Relaxed structures from a DFT study of interstitial O near the interface of SiO2 on the polar faces of GaN

They can include metastable forms and reference structures, such as a clean host or a free molecule. Learned potentials proposed many of the starting structures, and made any amorphous part.

A periodic cell (Ga79H6N75O74Si33, charge +1, net moment 1 μB), relaxed in r2SCAN:
267
Lattice="11.4786 0 0 -0.4415 11.4701 0 0.483 -0.349 25.1699" pbc="T T T"
N 2.282 8.87 0.417
N 8.441 7.234 0.481
N 5.37 8.032 0.631
N 4.584 11.137 0.577
N 9.376 4.205 0.695
N 6.231 4.905 0.725
N 3.213 5.754 0.695
N 0.116 6.493 0.689
N 1.877 0.481 0.838
N 10.696 9.598 0.79
N 7.709 10.414 0.794
N 10.301 1.211 0.901
N 7.187 1.961 0.891
N 0.999 3.49 0.851
N 4.102 2.746 0.958
Ga 7.996 5.455 1.21
Ga 1.875 7.083 1.242
Ga 10.262 7.764 1.181
Ga 7.143 8.616 1.211
Ga 4.05 9.374 1.184
Ga 3.708 0.904 1.326
Ga 11.116 4.764 1.347
Ga 4.986 6.231 1.344
Ga 1.014 10.111 1.3
Ga 6.74 0.148 1.359
Ga 8.968 2.454 1.427
Ga 2.756 4.02 1.422
Ga 0.554 1.72 1.488
Ga 5.867 3.218 1.518
Ga 9.436 10.908 1.472
N 7.097 8.629 3.138
N 8.052 5.534 3.227
N 1.896 7.055 3.234
N 10.275 7.795 3.178
N 4.058 9.346 3.194
N 6.729 0.163 3.325
N 3.663 0.913 3.317
N 11.138 4.737 3.335
N 4.986 6.276 3.298
N 1.001 10.084 3.269
N 0.57 1.687 3.413
N 8.945 2.473 3.407
N 5.861 3.229 3.438
N 2.757 3.994 3.362
N 9.397 10.852 3.405
Ga 8.468 7.38 3.658
Ga 9.364 4.288 3.898
Ga 3.219 5.783 3.936
Ga 0.12 6.538 3.895
Ga 5.381 8.083 3.881
Ga 2.328 8.828 3.912
Ga 10.725 9.544 3.927
Ga 7.601 10.344 3.938
Ga 4.525 11.1 3.937
Ga 1.903 0.384 3.95
Ga 10.281 1.172 4.01
Ga 7.172 1.928 3.997
Ga 4.075 2.695 3.988
Ga 1 3.475 3.986
Ga 6.322 5.034 3.972
N 8.205 7.664 5.517
N 1.888 0.366 5.911
N 7.167 1.939 5.942
N 4.077 2.684 5.945
N 1.006 3.426 5.924
O 9.424 4.085 5.942
N 6.359 4.993 5.94
N 3.294 5.73 5.889
N 0.282 6.459 5.87
N 5.333 8.069 5.871
N 2.325 8.825 5.884
N 10.741 9.504 5.894
N 7.591 10.39 5.907
N 4.526 11.1 5.911
N 10.299 1.107 5.963
N 9.021 6.686 5.981
Ga 2.01 7.019 6.515
Ga 9.398 10.755 6.542
Ga 6.715 0.159 6.57
Ga 3.637 0.889 6.556
Ga 0.598 1.641 6.574
Ga 8.936 2.295 6.571
Ga 5.838 3.212 6.568
Ga 2.766 3.981 6.56
Ga 11.244 4.722 6.553
Ga 5.02 6.275 6.581
Ga 10.503 7.73 6.597
Ga 7.016 8.676 6.584
Ga 4.061 9.333 6.57
Ga 1.007 10.074 6.577
Ga 8.041 5.318 6.768
N 1.955 7.022 8.443
N 6.762 0.119 8.528
N 3.641 0.88 8.508
N 0.607 1.641 8.529
N 8.928 2.417 8.475
N 5.84 3.204 8.513
N 2.719 3.989 8.502
N 11.137 4.687 8.472
N 5.009 6.247 8.546
N 10.303 7.772 8.521
N 7.199 8.526 8.518
N 4.13 9.298 8.546
N 9.437 10.772 8.493
N 1.019 10.07 8.558
N 8.029 5.422 8.665
Ga 10.28 1.127 9.037
Ga 0.194 6.486 9.035
Ga 4.045 2.699 9.081
Ga 4.542 11.111 9.142
Ga 1.913 0.372 9.245
Ga 7.157 1.923 9.157
Ga 0.986 3.425 9.207
Ga 9.402 4.159 9.197
Ga 3.231 5.747 9.197
Ga 8.53 7.251 9.184
Ga 5.458 8.005 9.226
Ga 2.344 8.777 9.16
Ga 10.758 9.524 9.238
Ga 7.677 10.318 9.177
Ga 6.238 4.941 9.307
N 10.235 1.151 10.908
N 0.243 6.484 10.888
N 3.993 2.733 10.961
N 7.13 1.933 11.097
N 9.378 4.166 11.115
N 3.238 5.739 11.116
N 2.381 8.774 11.105
N 7.744 10.338 11.118
N 4.538 11.128 11.121
N 0.908 3.4 11.223
N 8.518 7.242 11.163
N 5.49 8.028 11.235
N 1.933 0.382 11.294
N 6.215 4.924 11.293
N 10.796 9.459 11.266
Ga 4.134 9.319 11.51
Ga 6.805 0.131 11.715
Ga 0.435 1.54 11.734
Ga 8.925 2.378 11.7
Ga 11.125 4.814 11.65
Ga 10.357 7.562 11.687
Ga 9.54 10.877 11.705
Ga 3.752 1.023 11.765
Ga 5.721 3.087 11.766
Ga 2.728 3.972 11.811
Ga 8.025 5.425 11.783
Ga 1.909 6.975 11.81
Ga 7.28 8.588 11.896
Ga 1.102 10.01 11.934
Ga 4.919 6.246 11.989
O 10.632 6.041 13.067
O 10.97 0.312 13.2
O 4.887 2.019 13.221
H 2.735 3.913 13.333
H 1.69 6.912 13.316
O 8.93 1.951 13.455
O 6.217 11.275 13.451
O 8.185 5.306 13.57
O 7.421 8.909 13.686
O 1.475 9.761 13.673
O 4.812 6.375 13.803
Si 9.831 0.901 14.28
Si 9.607 5.57 14.26
Si 7.084 10.324 14.418
Si 4.97 2.413 14.828
O 8.515 11.083 14.757
O 6.064 3.631 14.868
O 10.15 4.225 14.943
O 3.165 8.072 14.912
Si 2.396 9.495 14.956
O 3.562 10.639 14.952
Si 3.936 6.668 15.134
O 3.518 2.897 15.342
O 2.829 5.473 15.318
O 9.638 6.816 15.289
O 10.59 1.663 15.482
O 5.458 1.187 15.747
O 0.989 3.491 15.674
O 6.106 10.215 15.718
Si 10.902 3.195 15.937
Si 2.499 4.012 15.935
O 7.375 5.842 16.029
Si 4.748 11.069 15.982
Si 6.781 4.315 16.162
O 1.544 9.581 16.31
Si 8.524 6.946 16.443
O 4.789 6.787 16.543
O 8.193 8.525 16.644
O 7.911 3.297 16.698
O 10.5 9.885 16.843
O 5.622 4.44 17.293
O 10.356 3.358 17.469
O 2.624 4.105 17.518
Si 0.49 9.606 17.506
Si 9.021 9.658 17.479
O 4.227 10.805 17.487
O 8.101 10.976 17.669
Si 5.271 5.93 17.858
O 9.119 6.475 17.87
Si 8.825 3.205 18.045
O 0.517 8.18 18.295
O 0.902 10.81 18.528
O 6.603 6.426 18.686
O 8.581 1.819 18.82
Si 2.741 4.871 18.918
O 4.062 5.818 18.917
Si 4.869 -0.165 19.017
Si 8.003 0.321 18.982
O 9.377 9.202 19
O 6.412 0.293 19.132
O 8.359 4.363 19.09
Si 8.136 5.971 19.061
O 1.453 5.812 19.185
O 3.978 1.168 19.277
Si 0.99 7.31 19.581
O 2.888 3.67 19.966
O 4.022 10.059 20
Si 1.182 -0.125 20.057
O 2.267 8.054 20.234
O 1.63 1.414 20.284
Si 3.111 2.11 20.284
Si 9.424 10.112 20.349
O 8.134 11.078 20.328
O 8.597 6.626 20.456
O 10.682 11.115 20.48
O 11.234 7.143 20.641
Si 2.862 9.39 20.927
O 1.67 10.476 21.05
Si 9.772 7.375 21.28
O 9.474 8.959 21.469
O 3.94 2.208 21.668
O 5.333 0.053 22.302
O 3.234 8.954 22.458
Si 4.821 1.487 22.79
O 9.665 6.767 22.809
O 5.722 8.97 23.36
O 4.914 4.475 23.486
O 11.057 4.59 23.525
O 2.316 5.028 23.543
O 1.108 7.655 23.492
O 6.04 2.241 23.566
O 9.755 2.235 23.618
O 8.357 4.434 23.636
O 6.962 6.578 23.616
O 7.778 -0.223 23.747
O 1.117 1.22 23.733
Ga 5.596 10.709 23.735
O 4.25 6.913 23.751
Si 2.27 8.718 23.756
O 8.308 8.657 23.816
O 9.914 10.675 23.786
O 3.698 1.036 23.945
Ga 6.595 4.007 23.939
Ga 0.759 5.901 23.889
Si 8.517 7.067 23.904
O 1.614 10.214 23.863
Si 9.785 3.777 24.03
Si 5.708 7.565 24.03
Ga 10.852 0.912 24.083
Si 3.765 5.385 24.061
Si 2.303 0.292 24.243
Si 8.441 10.203 24.192
H 11.128 9.392 24.945
H 7.645 1.588 25.033
H 1.489 3.089 24.996
H 4.673 2.423 25.112

A periodic cell (Ga79H6N75O74Si33), relaxed in r2SCAN:
267
Lattice="11.4786 0 0 -0.4415 11.4701 0 0.483 -0.349 25.1699" pbc="T T T"
N 8.453 7.249 0.446
N 2.292 8.85 0.421
N 4.582 11.116 0.601
N 9.37 4.184 0.656
N 6.2 4.879 0.671
N 3.207 5.731 0.694
N 0.108 6.501 0.666
N 5.401 8.012 0.678
N 1.883 0.461 0.837
N 1.026 3.449 0.792
N 10.702 9.562 0.815
N 7.711 10.364 0.822
N 10.325 1.172 0.857
N 7.163 1.923 0.853
N 4.107 2.721 0.961
Ga 7.96 5.475 1.11
Ga 11.157 4.741 1.246
Ga 1.868 7.064 1.248
Ga 10.239 7.735 1.24
Ga 4.061 9.349 1.212
Ga 8.956 2.388 1.326
Ga 7.186 8.557 1.321
Ga 1.02 10.09 1.311
Ga 6.744 0.115 1.384
Ga 3.71 0.885 1.352
Ga 2.761 3.996 1.426
Ga 4.979 6.204 1.362
Ga 0.558 1.703 1.486
Ga 5.876 3.202 1.51
Ga 9.447 10.885 1.481
N 7.981 5.569 3.047
N 11.185 4.719 3.213
N 1.879 7.045 3.236
N 10.233 7.764 3.236
N 4.077 9.323 3.214
N 6.744 0.133 3.343
N 3.67 0.897 3.331
N 8.945 2.398 3.293
N 4.972 6.258 3.305
N 7.178 8.548 3.275
N 1.008 10.071 3.275
N 0.574 1.678 3.407
N 5.875 3.209 3.427
N 2.761 3.978 3.36
N 9.41 10.844 3.406
Ga 9.35 4.254 3.474
Ga 3.204 5.774 3.942
Ga 0.097 6.504 3.891
Ga 8.485 7.237 3.928
Ga 5.402 8.053 3.918
Ga 2.333 8.813 3.923
Ga 10.728 9.531 3.943
Ga 1.903 0.377 3.965
Ga 10.28 1.171 4.012
Ga 7.197 1.92 4
Ga 4.088 2.688 3.998
Ga 0.991 3.473 3.984
Ga 6.339 5.016 3.971
Ga 7.625 10.321 3.971
Ga 4.536 11.084 3.958
O 8.908 4.725 5.157
N 1.886 0.379 5.92
N 7.18 1.928 5.942
N 1.011 3.453 5.921
N 6.266 5.026 5.939
N 3.204 5.765 5.892
N 0.106 6.501 5.874
N 8.468 7.313 5.916
N 5.407 8.059 5.896
N 2.335 8.827 5.889
N 10.739 9.539 5.9
N 7.623 10.342 5.929
N 4.536 11.094 5.924
N 10.285 1.14 5.964
N 4.087 2.692 5.951
N 9.428 4.186 6.403
Ga 1.886 7.04 6.505
Ga 10.247 7.774 6.544
Ga 6.741 0.14 6.572
Ga 3.644 0.896 6.558
Ga 0.587 1.669 6.574
Ga 8.929 2.359 6.629
Ga 5.863 3.232 6.565
Ga 2.762 3.988 6.559
Ga 11.237 4.733 6.628
Ga 4.948 6.285 6.579
Ga 7.164 8.576 6.582
Ga 4.096 9.315 6.573
Ga 1.003 10.077 6.577
Ga 9.411 10.801 6.553
Ga 7.96 5.593 6.69
N 1.915 7.044 8.436
N 6.753 0.14 8.534
N 3.637 0.899 8.513
N 0.602 1.664 8.536
N 8.915 2.411 8.547
N 5.845 3.23 8.518
N 2.719 4.002 8.504
N 4.969 6.276 8.548
N 10.25 7.786 8.505
N 4.116 9.314 8.55
N 9.429 10.801 8.507
N 11.175 4.708 8.563
N 7.993 5.534 8.648
N 7.183 8.566 8.554
N 1.006 10.086 8.558
Ga 0.156 6.527 9.041
Ga 10.276 1.152 9.063
Ga 4.051 2.724 9.075
Ga 9.36 4.22 9.134
Ga 2.328 8.791 9.149
Ga 4.537 11.127 9.134
Ga 1.903 0.39 9.237
Ga 7.148 1.941 9.173
Ga 0.992 3.442 9.236
Ga 3.199 5.77 9.188
Ga 8.498 7.303 9.245
Ga 5.448 8.028 9.219
Ga 10.739 9.533 9.22
Ga 7.664 10.346 9.186
Ga 6.233 4.987 9.283
N 10.241 1.173 10.935
N 0.223 6.53 10.902
N 3.984 2.755 10.961
N 7.116 1.954 11.117
N 9.352 4.203 11.086
N 3.218 5.764 11.112
N 2.37 8.794 11.099
N 7.735 10.367 11.137
N 4.532 11.148 11.12
N 8.506 7.276 11.219
N 5.478 8.049 11.244
N 1.927 0.4 11.297
N 0.906 3.419 11.256
N 6.2 4.952 11.289
N 10.786 9.483 11.264
Ga 4.122 9.339 11.495
Ga 11.102 4.838 11.619
Ga 6.793 0.157 11.725
Ga 0.437 1.563 11.748
Ga 8.921 2.414 11.687
Ga 10.346 7.595 11.708
Ga 9.536 10.899 11.711
Ga 3.744 1.043 11.751
Ga 5.71 3.116 11.757
Ga 2.723 3.999 11.818
Ga 8.011 5.444 11.785
Ga 1.893 6.999 11.809
Ga 7.262 8.619 11.913
Ga 1.092 10.029 11.922
Ga 4.902 6.267 11.979
O 10.631 6.032 13.079
O 10.965 0.315 13.224
O 4.871 2.035 13.223
H 2.771 3.961 13.341
H 1.696 6.933 13.319
O 6.637 -0.164 13.466
O 8.941 1.986 13.452
O 8.176 5.294 13.577
O 7.396 8.936 13.707
O 1.463 9.764 13.668
O 4.791 6.378 13.804
Si 9.822 0.924 14.28
Si 9.597 5.573 14.259
Si 7.067 10.356 14.426
Si 4.953 2.424 14.824
O 8.492 11.118 14.772
O 6.051 3.639 14.876
O 3.16 8.086 14.928
Si 2.384 9.504 14.948
O 10.128 4.248 14.99
O 3.546 10.652 14.951
Si 3.924 6.677 15.135
O 3.502 2.91 15.345
O 2.812 5.489 15.342
O 9.615 6.834 15.277
O 10.576 1.678 15.496
O 0.974 3.504 15.694
O 6.094 10.238 15.732
O 5.433 1.204 15.757
Si 2.487 4.021 15.942
Si 10.887 3.205 15.956
O 7.359 5.85 16.034
Si 4.73 11.084 15.98
Si 6.772 4.32 16.165
O 1.532 9.591 16.306
Si 8.509 6.954 16.437
O 4.781 6.793 16.547
O 7.901 3.304 16.708
O 8.177 8.532 16.654
O 10.49 9.885 16.839
O 5.616 4.445 17.303
O 10.346 3.355 17.494
O 2.626 4.096 17.529
Si 0.48 9.603 17.501
Si 9.012 9.665 17.477
O 4.207 10.807 17.484
O 8.099 10.988 17.674
Si 5.264 5.937 17.859
O 9.109 6.477 17.863
Si 8.811 3.21 18.056
O 0.508 8.171 18.282
O 0.891 10.8 18.533
O 6.594 6.438 18.688
O 8.557 1.827 18.834
Si 2.742 4.868 18.924
O 4.058 5.82 18.923
Si 4.858 -0.167 19.011
Si 7.993 0.324 18.987
O 9.375 9.213 18.998
O 6.402 0.284 19.132
O 8.346 4.372 19.098
Si 8.128 5.98 19.058
O 1.451 5.808 19.184
O 3.972 1.172 19.263
Si 0.984 7.307 19.572
O 2.891 3.669 19.977
O 4.01 10.061 19.997
Si 1.178 -0.129 20.06
O 2.258 8.058 20.22
O 1.626 1.412 20.273
Si 3.107 2.105 20.28
Si 9.422 10.119 20.349
O 8.127 11.079 20.332
O 8.59 6.641 20.448
O 10.676 11.128 20.482
O 11.229 7.135 20.63
Si 2.857 9.385 20.929
O 1.665 10.473 21.053
Si 9.771 7.378 21.275
O 9.492 8.963 21.46
O 3.938 2.175 21.661
O 5.339 0.021 22.313
O 3.243 8.933 22.448
Si 4.823 1.459 22.784
O 9.661 6.771 22.8
O 4.891 4.463 23.446
O 5.704 8.961 23.408
O 6.039 2.225 23.541
O 11.048 4.597 23.499
O 2.31 5.047 23.532
O 1.115 7.659 23.465
O 9.798 2.213 23.577
O 8.344 4.38 23.592
O 6.973 6.574 23.627
O 1.141 1.183 23.69
O 7.771 -0.225 23.79
O 4.269 6.903 23.787
Si 2.29 8.699 23.759
O 8.281 8.674 23.763
O 9.902 10.648 23.787
Ga 5.588 10.7 23.774
O 3.709 1.02 23.947
Ga 6.572 3.991 23.915
Ga 0.747 5.915 23.873
Si 8.518 7.101 23.895
O 1.638 10.194 23.861
Si 9.784 3.756 23.992
Ga 10.88 0.877 24.053
Si 3.763 5.374 24.061
Si 5.726 7.555 24.076
Si 2.318 0.27 24.246
Si 8.432 10.191 24.219
H 1.55 3.015 24.941
H 7.574 1.528 24.999
H 11.132 9.33 24.967
H 4.668 2.39 25.115

A periodic cell (Ga79H6N75O74Si33, charge -1, net moment 1 μB), relaxed in r2SCAN:
267
Lattice="11.4786 0 0 -0.4415 11.4701 0 0.483 -0.349 25.1699" pbc="T T T"
N 8.473 7.316 0.357
N 2.284 8.858 0.438
N 6.145 4.867 0.586
N 4.581 11.137 0.629
N 9.354 4.206 0.663
N 3.201 5.737 0.698
N 0.09 6.484 0.721
N 5.394 8.018 0.694
N 10.697 9.586 0.83
N 7.699 10.361 0.821
N 1.876 0.47 0.86
N 10.298 1.214 0.921
N 7.197 1.946 0.907
N 0.987 3.48 0.865
N 4.092 2.727 0.97
Ga 7.932 5.497 0.96
Ga 10.22 7.75 1.232
Ga 4.061 9.36 1.227
Ga 1.859 7.061 1.269
Ga 1.014 10.096 1.335
Ga 6.753 0.134 1.408
Ga 3.706 0.898 1.38
Ga 2.751 4.013 1.44
Ga 11.086 4.748 1.376
Ga 4.992 6.206 1.395
Ga 7.183 8.534 1.367
Ga 0.552 1.713 1.522
Ga 8.967 2.471 1.46
Ga 5.875 3.224 1.492
Ga 9.426 10.9 1.493
N 7.435 6.131 2.64
N 10.201 7.759 3.229
N 4.052 9.357 3.226
N 11.182 4.7 3.335
N 4.855 6.31 3.331
N 1.833 7.061 3.255
N 7.129 8.684 3.315
N 0.995 10.079 3.294
N 6.735 0.194 3.363
N 3.674 0.923 3.353
N 0.586 1.675 3.441
N 8.981 2.406 3.411
N 5.896 3.261 3.412
N 2.778 3.989 3.373
N 9.406 10.838 3.418
Ga 6.33 5.097 3.925
Ga 0.068 6.521 3.92
Ga 8.423 7.267 3.888
Ga 5.383 8.08 3.918
Ga 2.324 8.821 3.934
Ga 10.712 9.517 3.948
Ga 1.915 0.378 3.984
Ga 10.305 1.124 4.048
Ga 7.191 1.963 4.027
Ga 4.118 2.719 4.003
Ga 1.049 3.461 4.017
Ga 3.154 5.796 3.972
Ga 7.608 10.385 4.006
Ga 4.539 11.105 3.968
Ga 9.603 4.033 4.184
O 8.316 5.271 4.341
N 1.904 0.375 5.939
N 6.25 5.021 5.938
N 3.202 5.768 5.92
N 0.113 6.506 5.901
N 8.491 7.343 5.918
N 5.411 8.065 5.906
N 2.343 8.828 5.903
N 10.752 9.543 5.908
N 4.546 11.097 5.938
N 10.309 1.119 5.997
N 7.187 1.934 5.969
N 4.1 2.692 5.957
N 1.044 3.442 5.952
N 7.629 10.355 5.962
N 9.52 4.105 6.128
Ga 8.092 5.479 6.434
Ga 1.891 7.043 6.519
Ga 10.249 7.782 6.545
Ga 6.749 0.148 6.588
Ga 3.659 0.9 6.562
Ga 0.605 1.662 6.589
Ga 8.958 2.371 6.629
Ga 5.871 3.246 6.564
Ga 2.784 3.991 6.573
Ga 11.234 4.714 6.626
Ga 4.972 6.284 6.577
Ga 7.176 8.562 6.58
Ga 4.106 9.316 6.577
Ga 1.012 10.075 6.581
Ga 9.42 10.791 6.57
N 3.65 0.899 8.522
N 8.926 2.407 8.544
N 5.857 3.219 8.521
N 2.737 4.001 8.519
N 8.05 5.493 8.518
N 1.935 7.043 8.451
N 10.272 7.787 8.509
N 9.442 10.795 8.525
N 6.764 0.133 8.551
N 0.615 1.66 8.552
N 11.187 4.709 8.557
N 4.989 6.275 8.553
N 7.195 8.557 8.558
N 4.127 9.314 8.561
N 1.018 10.084 8.568
Ga 0.172 6.526 9.031
Ga 10.286 1.148 9.06
Ga 4.068 2.724 9.078
Ga 9.378 4.213 9.113
Ga 4.548 11.125 9.137
Ga 1.918 0.387 9.238
Ga 7.162 1.937 9.166
Ga 1.006 3.443 9.226
Ga 6.291 4.988 9.211
Ga 3.224 5.769 9.189
Ga 8.509 7.257 9.176
Ga 5.462 8.024 9.213
Ga 2.34 8.79 9.153
Ga 10.75 9.527 9.221
Ga 7.676 10.332 9.186
N 10.251 1.17 10.937
N 0.237 6.524 10.896
N 3.994 2.752 10.965
N 7.13 1.947 11.116
N 9.366 4.194 11.071
N 3.231 5.76 11.117
N 2.381 8.79 11.106
N 7.747 10.361 11.141
N 4.542 11.143 11.126
N 0.919 3.417 11.25
N 8.514 7.258 11.181
N 5.49 8.046 11.245
N 1.94 0.396 11.304
N 6.224 4.951 11.25
N 10.795 9.478 11.265
Ga 4.135 9.333 11.492
Ga 11.112 4.832 11.603
Ga 6.804 0.151 11.72
Ga 0.452 1.564 11.731
Ga 8.932 2.411 11.681
Ga 5.728 3.12 11.729
Ga 10.349 7.589 11.673
Ga 9.545 10.893 11.707
Ga 3.757 1.039 11.754
Ga 2.735 3.996 11.814
Ga 8.026 5.436 11.761
Ga 1.903 6.993 11.807
Ga 7.279 8.606 11.892
Ga 1.1 10.024 11.918
Ga 4.926 6.258 11.954
O 10.644 6.013 13.068
O 10.964 0.298 13.228
O 4.882 2.025 13.218
H 2.768 3.946 13.338
H 1.695 6.926 13.316
O 6.648 -0.166 13.465
O 8.95 1.983 13.451
O 8.185 5.276 13.558
O 7.407 8.929 13.694
O 1.459 9.761 13.667
O 4.809 6.352 13.788
Si 9.604 5.563 14.239
Si 9.827 0.915 14.276
Si 7.074 10.346 14.416
Si 4.961 2.414 14.813
O 8.493 11.113 14.779
O 6.059 3.629 14.867
O 3.184 8.082 14.891
Si 2.394 9.493 14.931
O 3.547 10.65 14.944
O 10.129 4.25 14.997
Si 3.937 6.668 15.108
O 9.614 6.837 15.245
O 3.512 2.904 15.337
O 2.817 5.487 15.328
O 10.581 1.672 15.494
O 0.98 3.499 15.688
O 6.094 10.224 15.721
O 5.436 1.196 15.756
Si 2.495 4.018 15.926
Si 10.892 3.2 15.951
O 7.357 5.856 16.008
Si 4.734 11.074 15.972
Si 6.778 4.323 16.146
O 1.546 9.554 16.293
Si 8.51 6.96 16.404
O 4.785 6.794 16.525
O 8.182 8.539 16.623
O 7.911 3.315 16.696
O 10.499 9.89 16.816
O 5.625 4.448 17.286
Si 9.016 9.675 17.446
O 10.354 3.347 17.492
O 2.639 4.095 17.512
Si 0.487 9.591 17.48
O 4.209 10.79 17.475
O 8.105 11 17.65
Si 5.27 5.941 17.837
O 9.113 6.478 17.826
Si 8.815 3.216 18.047
O 0.496 8.162 18.264
O 0.914 10.789 18.502
O 6.601 6.449 18.658
O 8.544 1.835 18.823
Si 2.754 4.869 18.905
O 4.067 5.824 18.903
Si 4.853 -0.174 19
Si 7.99 0.325 18.968
Si 8.135 5.995 19.029
O 9.367 9.217 18.965
O 6.4 0.273 19.113
O 8.355 4.385 19.083
O 3.98 1.176 19.234
O 1.463 5.808 19.157
Si 0.987 7.303 19.552
Si 1.179 -0.124 20.022
O 2.907 3.671 19.958
O 3.995 10.069 19.998
O 1.627 1.417 20.222
O 2.254 8.067 20.192
Si 3.11 2.103 20.254
Si 9.429 10.131 20.312
O 8.123 11.076 20.309
O 8.593 6.678 20.405
O 10.666 11.161 20.408
O 11.235 7.115 20.605
Si 2.839 9.387 20.93
O 1.641 10.475 21.035
Si 9.781 7.391 21.245
O 9.55 8.985 21.421
O 3.914 2.149 21.643
O 5.309 0.002 22.331
O 3.201 8.915 22.442
Si 4.794 1.447 22.781
O 9.633 6.798 22.758
O 4.853 4.474 23.384
O 6.012 2.221 23.511
O 11.013 4.631 23.49
O 2.29 5.057 23.547
O 1.091 7.658 23.515
O 5.649 8.989 23.453
O 9.802 2.231 23.56
O 8.319 4.366 23.593
O 6.968 6.627 23.607
O 1.121 1.197 23.738
O 8.25 8.753 23.661
O 7.755 -0.175 23.816
O 4.26 6.909 23.798
Si 8.507 7.191 23.85
Si 2.273 8.7 23.782
Ga 5.578 10.731 23.814
O 9.893 10.689 23.822
Ga 6.527 3.983 23.878
Ga 0.73 5.905 23.935
O 1.64 10.207 23.868
O 3.685 1.035 23.95
Si 9.77 3.766 23.994
Ga 10.858 0.915 24.125
Si 3.752 5.379 24.066
Si 5.711 7.572 24.099
Si 8.415 10.23 24.23
Si 2.302 0.28 24.274
H 1.485 3.07 25.012
H 11.13 9.357 24.984
H 7.675 1.554 25.051
H 4.64 2.39 25.124
